{"formula": "β-Si3N4(0001) with 6.0 NH2 and 6.0 NH per nm²", "case": "etch step (*N)2(*NH)Si(OH) + H2O(g) → (*N)2Si(OH)2···*NH2 (H2O adding across the Si-N back bond (to *NH), with a neighbouring group of the surface as the proton's relay), 1.50 nm² cell", "xc": "transition-state theory on HSE06-D3(BJ)//r2SCAN+rVV10 with a ωB97M-V cluster correction", "remark": "r2SCAN+rVV10 missed its lab check on barriers", "log10 of the rate of crossing the barrier in s⁻¹ (from the gas at 1 Torr, per free site, 25 °C)": -27.7, "log10 of the rate of crossing the barrier in s⁻¹ (from the gas at 1 Torr, per free site, 250 °C)": -15.4, "log10 of the rate of crossing the barrier in s⁻¹ (from the gas at 1 Torr, per free site, 600 °C)": -8.7, "log10 of the rate constant of crossing the barrier in s⁻¹ (from the adsorbed state, 25 °C)": -25.6, "log10 of the rate constant of crossing the barrier in s⁻¹ (from the adsorbed state, 250 °C)": -10.0, "log10 of the rate constant of crossing the barrier in s⁻¹ (from the adsorbed state, 600 °C)": -1.8}
{"formula": "low-density amorphous structure of InGaZnO4 at 5.24 grams per cubic centimetre", "case": "Zn atom (bonded to 4 O at 1.86 to 2.37 Å), defect-free, quenched sample 6", "xc": "LAK on r2SCAN geometries", "remark": "such values missed their lab check; a learned potential made the glass", "quadrupole coupling C_Q of ⁶⁷Zn [MHz]": 37.2}
{"formula": "diamond cubic elemental silicon", "sg": "#227", "case": "carbon-vacancy complex (Va_Si–C_Si), in its lowest form at each charge", "xc": "hybrid DFT (HSE06)", "remark": "it may have changed its form", "change in formation energy at -1% strain under uniaxial stress along [110] in the most favourable orientation (charge +1, Fermi level at the valence band top) [meV]": -161}
{"formula": "O(2×2)/Ru(0001) surface with hcp-site O at 1/4 ML coverage", "case": "O atom (bonded to H and C; donating an H bond to O) of intact adsorbed acetic acid, coverage 0.99 per nm²", "xc": "RPBE ΔSCF on r2SCAN+rVV10 geometries", "core-level O 1s binding energy (from the Fermi level, calibrated to one measured line) [eV]": 533.21}
{"formula": "AlN(10-10) surface with every topmost Al capped by one NH2 and every topmost N by one H", "case": "C atom (in C6H18HfN3; bonded to 3 H and N; one of 6 alike) of the adsorbed product of the step N-H* + Hf(NMe2)4 → N-Hf(NMe2)3* + HNMe2, coverage 1.08 per nm²", "xc": "HSE06 ΔSCF on r2SCAN+rVV10 geometries", "remark": "its lab check passed, but had no case like this; the product may have lower forms", "core-level C 1s binding energy (from the vacuum level of the adsorbate-free surface, calibrated to one measured line) [eV]": 289.45}
{"formula": "HfZrO4", "sg": "Pc", "case": "Al on Zr's site, polar orthorhombic phase, Hf and Zr in alternate (001) planes, charge +1, spin 1, about C1 symmetry, nucleus: O with 1 Al at 1.93 Å, 2 Hf at 2.13 to 2.42 Å and 1 Zr at 2.32 Å, 2.7 Å from the atom with the most spin", "xc": "PBEsol on HSE06 geometries", "remark": "a lower, rearranged state exists; the sign means little, as η is near 1", "quadrupole coupling eQVzz/h of ¹⁷O [MHz]": -1.01}
{"formula": "3-hexyne adsorbed on bare RuO2(110)", "case": "coverage 0.85 per nm², intact", "xc": "vdW-DF2", "shortest bond from adsorbate C to surface O [Å]": 1.35}
{"formula": "cubic TiN (titanium(III) nitride)", "sg": "#225", "case": "(221) facet, unreconstructed, vicinal to N-ended (111), lowest-energy edge termination in PBEsol at midway chemical potentials, whose least coordinated atom is N with 3 neighbours, with 0.67 fewer N atoms per period than the crystal and its terraces would have", "xc": "DFT-PBEsol", "remark": "not checked against measurements", "work function [eV]": 4.88, "measured": "TiN (Fm-3m): work function 4.7 eV"}
{"formula": "otherwise H-covered Si(001)-2×1", "case": "reaction SiH2Cl2(g) → SiHCl2* + H* (dissociative adsorption) at the two atoms of one dimer (bare Ge and bare Ge), 2.36 nm² cell", "xc": "HSE06-D3(BJ)//r2SCAN+rVV10", "remark": "r2SCAN+rVV10 missed its lab check on barriers", "activation barrier (from the adsorbed state) [eV]": 0.49, "transition-state energy (relative to the separated reactants) [eV]": -0.05, "reverse barrier [eV]": 2.00, "overall barrier (largest rise from any state to a later one) [eV]": 0.49}
{"formula": "Al in place of one Si atom in the top plane of the Si-terminated IrSi(011) surface", "case": "axes b < a < c", "xc": "rev-vdW-DF2", "height of Al above the clean surface's top atoms [Å]": 0.13, "displacement of Al from the lattice site [Å]": 0.17, "distance from Al to the nearest Ir [Å]": 2.47, "distance from Al to the nearest Si [Å]": 2.62, "Bader charge of Al [e]": 1.69, "largest displacement of a host atom [Å]": 0.17}
{"formula": "amorphous InGaO_x (In/Ga = 1/1)", "case": "In atom (bonded to 5 O; 3.07 Å from the defect) at interstitial H (charge -1; as a hydroxyl; nearest metals Ga at 2.3 Å, In at 2.5 Å, In at 2.8 Å, In at 3.1 Å and In at 3.4 Å)", "xc": "DFT (r2SCAN)", "remark": "not checked against measurements; a learned potential made the glass; metals trap two of the electrons, and in HSE06 such forms are almost never as stable as charge +1; includes a lasting rearrangement of the glass; without the cell's charged background, about 0.2 eV higher per unit of positive charge; with the core hole its sign may differ", "initial-state In 1s binding-energy shift (relative to its element's mean in the defect-free film) [eV]": 0.19, "initial-state In 1s binding-energy shift (relative to the same atom without the defect) [eV]": 0.18}
{"formula": "gaseous P(OMe)2", "case": "name: dimethoxophosphorus", "xc": "ωB97X-D3(BJ)", "Hirshfeld charge on the P atom [e]": 0.20, "Hirshfeld charge on each methoxo ligand [e]": -0.10, "Hirshfeld spin population on the P atom": 0.77, "Hirshfeld spin population on each methoxo ligand": 0.11}
{"formula": "negative-ion formation pathway Hf(OH) + e⁻ → OH⁻ + Hf in the gas phase", "xc": "CCSD(T)//ωB97X-D3(BJ)", "remark": "not checked against measurements; an atom's spin-orbit lowering may be too small", "thermochemical threshold energy at 0 K [eV]": 3.96}
{"formula": "gas-phase DEA channel MoBr2(CO)3 + e⁻ → MoBr2(CO)2⁻ + CO", "xc": "PBE0-D3(BJ)//ωB97X-D3(BJ)", "remark": "not checked against measurements; a ground state's spin is unsure", "thermochemical threshold energy at 0 K [eV]": -1.81}
{"formula": "Mo", "sg": "Im-3m", "case": "under a constant hydrostatic pressure of 4 GPa, in shear on (112) along [-1-11], other stresses relaxed, stress and strain counted from the hydrostatic state", "xc": "DFT (r2SCAN)", "distance between the Mo-Mo neighbours that the load stretches most (at 0% shear strain) [Å]": 3.136, "distance between the Mo-Mo neighbours that the load stretches most (at 1.4% shear strain) [Å]": 3.154, "distance between the Mo-Mo neighbours that the load stretches most (at 3.5% shear strain) [Å]": 3.182, "distance between the Mo-Mo neighbours that the load stretches most (at 7% shear strain) [Å]": 3.232, "distance between the Mo-Mo neighbours that the load stretches most (at 10.5% shear strain) [Å]": 3.286, "distance between the Mo-Mo neighbours that the load stretches most (at 14% shear strain) [Å]": 3.342}
{"formula": "the reaction Co(CO)4* → Co(CO)3* + CO* on Co(0001)", "xc": "rev-vdW-DF2", "remark": "this method missed its lab check; it probably has a faster way to split; further bonds break past the saddle", "energy of the transition state relative to the gas-phase reactant [eV]": -3.40}